Simulation summary

monoclinic Ti₅NbO₁₂ (C2/m, monoclinic), biaxially strained by -2.4% in the (001) plane, cell otherwise fixed by GFN1-xTB (tight binding) => energy relative to the unstrained cell 11.56 meV/atom, mean in-plane stress, positive in tension -8.753 GPa
Pt3Zn3SnSb (Pmm2) by r2SCAN => calculated band gap 0.00 eV
cubic Ca₄Te₃Se (Pm-3m, cubic) by SevenNet-0 (machine-learned potential) => bulk modulus 43 GPa
tetragonal Ga₂InB₂As₅ (I-4m2, tetragonal) by PBEsol => volume 19.7 Å³ per atom
D022 NbAl3 (I4/mmm), +2.25% shear strain between [110] and [001] by PBEsol => density of states within about 0.2 eV of the Fermi level 0.133 states/eV per atom, energy relative to the unstrained cell 2.702 meV/atom, shear stress 2.462 GPa
monoclinic AlIn₃Sc₄N₈ (Pm, monoclinic) by PBEsol => electron effective mass 0.42 electron masses
Ca2PbSnO6 (Pmm2) by PBEsol (remark: doubtful) => hole mass (harmonic mean over directions) 1.676 m_e
Ag2Ga2SeTe3 (Pmm2), at 4.5 GPa by PBE+D3(BJ) (remark: doubtful) => density of states within about 0.2 eV of the Fermi level 0.423 states/eV per atom
SnSiO4 (P2), +3% uniaxial strain along [100] by HSE06@PBE => calculated band gap 3.89 eV
monoclinic In₃BN₄ (Pm, monoclinic) by PBE (remark: without LO-TO splitting) => highest zone-center phonon 1004 cm⁻¹
orthorhombic Ni₃Pd (Cmmm, orthorhombic) by PBEsol => lowest optical phonon at the zone centre (negative if imaginary) 113.3 cm⁻¹
wurtzite CuCl (P63mc), -0.8% uniaxial strain along [1-100] by r2SCAN+D3(BJ) => hole mass (harmonic mean over directions) 1.181 m_e, energy relative to the unstrained cell 0.091 meV/atom, uniaxial stress, positive in tension -0.197 GPa; vs observed: unstrained CuCl (F-43m): hole mass = 2 m_e (from emission band temperature shift, exciton-electron collision emission)